Calculated properties

With ωB97M-V/C-PCM//B3LYP-D4, we obtain for the aqueous oxidation of the Si-H bond of Si(SiH3)2(OH)-H (a cluster model of silicon) by peracetic acid with HF (3 further explicit waters, etchant at 1 mol/L, its parts already together, multistep oxidation) (remark: this method missed its lab check; in ωB97M-V/SMD it lies below a neighboring minimum, so is no barrier from that side) a Gibbs free energy difference ΔG at 25 °C of transition state 1 (Si-O formation accompanied by H transfer) with respect to the sum of the isolated reactants of 61.9 kJ mol⁻¹. Calculations on Pt substituting for Hf (PtHf) in ordered Hf0.5Zr0.5O2 [Cmmm] (under the most favourable growth conditions for the dopant, Δμ_Pt = 0 eV and Δμ_Hf = -9.21 eV relative to the elemental phases) with r2SCAN with HSE06 band edges (remark: the host itself is unstable; the chemical potentials are unsure; not checked against measurements) yield an E_form at the VBM (q = -4) of 14.86 eV and a formation energy ΔEf with the Fermi level at the center of the bandgap of 0.68 eV. With PBEsol, we obtain for Mn at an interstitial site (Mn(i)) in C-type scandium sesquioxide (in the most stable geometry along its diffusion pathway) (remark: a rival form or path lies close; not checked against measurements) a defect relaxation volume in charge state +3 at EF = E_VBM of 9.8 Å3 and a defect relaxation volume in charge state +3 at EF = E_CBM of 12.7 Å3. With PBEsol ΔSCF on r2SCAN+rVV10 geometries, we obtain for a Ru atom (in a molecule with no bond to the surface; bonded to 10 C) of intact adsorbed RuCp2 on amorphous InGaZnO4 bearing 6.9 OH groups per square nanometer (adsorption density 0.86 nm⁻²) (remark: not checked against measurements; one small patch, and a learned potential made the glass; the surface is metastable, as it has a lower form; less sure for a transition metal in a compound) a core-level Ru 3d5/2 binding-energy shift (relative to Ru bonded to 10 C in gaseous RuCp2) of -0.48 eV. With RPBE//rev-vdW-DF2, we obtain for SiH2Cl2* → SiH2Cl* + Cl* on the Si-terminated NbSi2(10-12) surface with 7.8 CH3O/nm² preadsorbed (A = 1.53 nm²) (remark: the surface itself rearranges; the layer rearranges into a higher form than its reference, and a lower one may exist; only an estimate, as no saddle converged; it binds differently on the clean surface; further bonds break past the saddle) a transition-state energy relative to that on the clean surface, both referenced to the gas phase of 2.76 eV. With HISS, we obtain for a Si dangling bond (backed by three Si, a centre of the Pb family) near the interface of SiO2 on Si0.75Ge0.25(110) strained to Si (0.9 Å into the Si0.75Ge0.25 from interface 1, total charge 0, reaction: Si-H → bare Si + H in a nearby bond) (remark: one path at one site in one model; the same calculation in HSE06 missed its lab check) a forward reaction barrier of 2.95 eV, an activation energy of the reverse reaction of 0.94 eV and an energy of the final state relative to the initial state of 2.01 eV. With PBE0-D3(BJ)//ωB97X-D3(BJ), we obtain for the gas-phase ligand-exchange reaction GaH2(CH3) + AlH3 → GaH3 + AlH2(CH3) (remark: not checked against measurements) a heat of reaction ΔH at 298 K of -12.0 kJ mol⁻¹. Calculations on Pt substituting for Zr (PtZr) in m-zirconium(IV) oxide (charge +1, spin 1/2, about C1 symmetry, nucleus: Zr with 7 O at 2.03 to 2.38 Å, 2.38 Å from the atom with the most spin) with DD-PBE0 on HSE06 geometries (remark: hardly checked against measurements for such a metal; the isotropic part is numerically unsure by about 3 MHz; the isotropic part lacks core polarization) yield a ⁹¹Zr Fermi contact term A_iso of 5.14 MHz. With HSE06, we obtain for Cu_i near the a-SiO2/a-InGaZnO4 interface (0.2 Å from interface 2 in a-InGaZnO4, bonded to 4 O for q = +3 and to 2 O for q = +1) (remark: one site in one model; one charge is only metastable; the glass itself may hold the carrier; not converged with the cell's size; includes rebonding) an optical (vertical) transition level ε_opt(+3→+2) with respect to the valence band maximum of amorphous InGaZnO4 of 0.88 eV, an ionic relaxation energy in charge state +2 after a vertical transition from charge state +3 of 1.17 eV and a ΔQ (+3/+2) of 7.5 amu^½ Å. Calculations on the recoil ejection of SiCl from the surface of H-capped Si0.5Ge0.5(100)-(2×1) surface (one H per dimer atom) in which 3.3 H per nm² have been exchanged for Cl (SiCl launched outward along the surface normal as a whole with 9.558 eV, one trajectory, 2 Si-Si and 1 Si-Ge bonds to the substrate, Si 2.00 Å under the highest atom, 1.22 nm² surface cell, 0 K) with r2SCAN molecular dynamics yield a peak restoring force F_max on SiCl of 4.48 eV/Å, a Δz(SiCl) at peak force of 1.09 Å, an angle of departure from the surface normal as the recoiling SiCl comes clear of 26 °, a lateral center-of-mass kinetic energy of SiCl upon detachment from the surface of 0.24 eV, a kinetic energy of SiCl in its center-of-mass frame as it clears the surface of 0.33 eV and an Ek(slab) when the SiCl gets clear of the surface of 0.80 eV. Calculations on a substrate-free layer, 2.06 nm thick, parallel to the (0001) plane of Al3Pd2 [P-3m1] (20 atomic planes, Al termination top and bottom, bulk-truncated d12(Al–Pd) = 1.02 Å, 300 K, I ∥ [1-100]) with RPBE on rescaled r2SCAN geometries (remark: not checked against measurements) yield a conductance per unit width in the ballistic limit (Fermi energy shifted by -0.2 eV) of 15.5 G₀/nm, a conductance per unit width in the ballistic limit (Fermi energy shifted by -0.1 eV) of 14.1 G₀/nm, a conductance per unit width in the ballistic limit (Fermi energy shifted by +0.1 eV) of 13.9 G₀/nm and a conductance per unit width in the ballistic limit (Fermi energy shifted by +0.2 eV) of 13.9 G₀/nm. With PBEsol on HSE06 geometries, we obtain for Sc substituting for Ge (ScGe) in rutile germanium(IV) oxide (charge 0, spin 1/2, about Cs symmetry, nucleus: O with 2 Ge at 1.82 to 1.84 Å and 1 Sc at 2.02 Å, 2.86 Å from the atom with the most spin, mean of 2 alike) a ¹⁷O A_iso of -1.67 MHz, a uniaxial hyperfine constant b of the oxygen-17 nucleus (A∥ = a + 2b) of -4.01 MHz and a site spin magnetisation (Voronoi-cell integration) of 0.024 electrons.